Within RPBE, tin at the Σ7 (321)[-111] symmetric tilt grain boundary in fcc gold (solute coverage of one atom per 0.95 nm²) (remark: only its sign in r2SCAN was checked against measurements) is found to have a Rice-Wang change in the work of separation per solute atom (negative if embrittling) (solute left where the cleavage finds it) of -0.24 eV. CHCHCHCCCHO* dissociation to CHCHCHCCCO* + H* at the (10-11) surface of ruthenium was studied in rev-vdW-DF2 (remark: not checked against measurements), where its reaction energy (each species adsorbed separately) equals 0.13 eV.